r2SCAN+rVV10 run on KBSe2 in R-3c, #167 finished: formation energy = -0.76 eV/atom
r2SCAN+U+rVV10 run on CrIn2CsCl6 in Pmn2_1, #31 finished: formation energy = -1.42 eV/atom